Calculated properties

Q: What does r2SCAN+U give for Cs₃VF₆ (space group P2₁/c, #14)?
A: The Cs 5p electron count per atom (filled states) is 5.9, the VBM-referenced center of mass of the occupied Cs 5p partial DOS is -8.20 eV, the V 3d electron count per atom (filled states) is 2.9, the VBM-referenced center of mass of the occupied V 3d partial DOS is -2.29 eV, the F 2p electron count per atom (filled states) is 5.7 and the VBM-referenced center of mass of the occupied F 2p partial DOS is -4.43 eV.